Calculated properties

Crystal & Space group & System & Theory & Remark & Result \\
\hline
Ga8 Mg2 Zn3 & #12 & - & DFT (r2SCAN) & - & interband ε2 (0.5 eV) 103; interband ε2 (0.75 eV) 81; interband ε2 (1 eV) 66; interband ε2 (1.25 eV) 62; interband ε2 (1.5 eV) 55; interband ε2 (2 eV) 44 \\
Cu1 Rh2 Ti3 & #65 & - & DFT (r2SCAN) & - & electrons per atom (filled shells, Ti 3d) 2.8; band centre from the Fermi level (filled shells, Ti 3d) -2.43 eV; electrons per atom (filled shells, Rh 4d) 8.3; band centre from the Fermi level (filled shells, Rh 4d) -3.63 eV; electrons per atom (filled shells, Cu 3d) 9.7; band centre from the Fermi level (filled shells, Cu 3d) -3.56 eV \\
Y2Au4AlSi3 & P-4m2 & - & DFT (r2SCAN) & - & states at the Fermi level 0.23 per eV per atom \\
As2 Sb3 Sc6 Se1 & #12 & - & DFT (r2SCAN) & - & elastic constant (C46) -9.5 GPa \\
YPdGa4 & Cmcm & - & DFT (r2SCAN) & metallic, and in good metals electrons carry most of the heat & bulk over shear modulus 2.17; longitudinal sound speed 4.58 km/s; transverse sound speed 2.45 km/s; mean sound speed 2.73 km/s; Debye temperature 310 K; minimum lattice thermal conductivity 0.77 W/(m K) \\
Ba2MgPt4Ge3 & P-4m2 & - & DFT (r2SCAN) & - & electrons per atom (filled shells, Ba 5p) 6.0; band centre from the Fermi level (filled shells, Ba 5p) -13.27 eV; electrons per atom (filled shells, Pt 5d) 9.2; band centre from the Fermi level (filled shells, Pt 5d) -3.39 eV; electrons per atom (filled shells, Ge 4s) 1.6; band centre from the Fermi level (filled shells, Ge 4s) -8.76 eV \\
Ca6 Pt1 Rh1 & #38 & - & r²SCAN+rVV10 & - & elastic constant (C11) 53.2 GPa; elastic constant (C12) 25.7 GPa; elastic constant (C13) 15.7 GPa; elastic constant (C22) 61.5 GPa; elastic constant (C23) 25.9 GPa; elastic constant (C33) 34.5 GPa \\
Ca3 Ni1 Pt8 & #166 & - & DFT (r2SCAN) & - & absorption of a small sphere in water (400 to 700 nm) 19 μm²/μm³; absorption of a small sphere in water (700 to 1350 nm) 4.0 μm²/μm³ \\
Ge1 W1 Zr1 & #62 & - & DFT (r2SCAN) & - & absorption of a small sphere in water (400 to 700 nm) 12 μm²/μm³; absorption of a small sphere in water (700 to 1350 nm) 5.2 μm²/μm³ \\
Os1 Pd1 Sb2 Zr2 & #122 & 121Sb Mössbauer effect & DFT (r2SCAN) & - & isomer shift against InSb (Sb) 2.51 mm/s; quadrupole coupling (Sb) 1.24 mm/s; field gradient Vzz (Sb) -2.82 ×10²¹ V/m²; field gradient's asymmetry (Sb) 0.86 \\
F7 K3 Mg2 & #139 & - & DFT (r2SCAN) & - & mean Bader charge (K) 0.89 e; mean Bader charge (Mg) 1.79 e; mean Bader charge (F) -0.89 e \\
C$_{7}$H$_{10}$FO$_{7}$PS & #2 & - & r²SCAN+rVV10 & - & hole mass (at 3° from c) 9.9 m_e; hole mass (at 20° from b) 42 m_e \\
Rb6CaBr8 & R-3 & - & r²SCAN+rVV10 & - & field gradient Vzz (Rb) 1.53 ×10²¹ V/m²; field gradient's asymmetry (Rb) 0.80; quadrupole coupling size (Rb) 4.95 MHz; highest NQR line (Rb) 2.72 MHz; field gradient Vzz (Ca) 0.09 ×10²¹ V/m²; field gradient's asymmetry (Ca) 0.00 \\
Sc3Pt4Al7 & C2/m & - & DFT (r2SCAN) & - & mean Bader basin volume (Sc) 11.4 Å³; mean Bader basin volume (Pt) 34.8 Å³; mean Bader basin volume (Al) 9.2 Å³ \\
C1 Fe1 Mn2 Ta1 & #123 & - & DFT (r2SCAN) & - & states at Fermi level with spin-orbit coupling 0.34 per eV per atom; cohesive energy with spin-orbit coupling 5.23 eV/atom \\
ZrNiAl5 & P4/mmm & - & DFT (r2SCAN) & - & states at the Fermi level per eV per atom of its element (Zr 4d) 0.61; states at the Fermi level per eV per atom of its element (Ni 3d) 0.26; states at the Fermi level per eV per atom of its element (Al 3p) 0.19 \\
Au6 Ga1 Ge1 & #2 & - & DFT (r2SCAN) & - & electrons per atom (filled shells, Ge 4s) 1.8; band centre from the Fermi level (filled shells, Ge 4s) -8.48 eV; electrons per atom (filled shells, Ge 4p) 2.8; band centre from the Fermi level (filled shells, Ge 4p) -4.24 eV \\
H6 Mn2 Pa1 Ta1 & #166 & - & DFT (r2SCAN) & - & states at Fermi level with spin-orbit coupling 0.05 per eV per atom \\
Al2 S2 Se1 & #109 & - & r²SCAN+rVV10 & - & energy above hull 20 meV/atom; cohesive energy 4.42 eV/atom; density 2.72 g/cm³ \\
Mg3MnCl8 & R-3m & - & hybrid DFT (HSE06) & - & calculated band gap 5.41 eV \\
Br6 Cr1 Sb1 & #5 & - & r²SCAN+U+rVV10 & - & sizes of spin moments (with spin-orbit coupling, Cr) 2.89 μB \\
Cu3 F9 K1 & #38 & - & DFT (r2SCAN) & - & mean Bader basin volume (K) 22.5 Å³; mean Bader basin volume (Cu) 7.3 Å³; mean Bader basin volume (F) 14.2 Å³ \\
Ba3 Br2 O5 Sc2 & #139 & - & r²SCAN+rVV10 & - & nearest neighbours (Sc–O) 1.96 Å; nearest neighbours (Ba–O) 2.69 Å; nearest neighbours (Sc–Br) 3.22 Å \\
Ga3 Ge3 Sc10 & #189 & - & DFT (r2SCAN) & - & field gradient Vzz (Ga) 8.28 ×10²¹ V/m²; field gradient's asymmetry (Ga) 0.13; quadrupole coupling size (Ga) 34.2 MHz; highest NQR line (Ga) 17.2 MHz; field gradient Vzz (Ge) 8.63 ×10²¹ V/m²; field gradient's asymmetry (Ge) 0.07 \\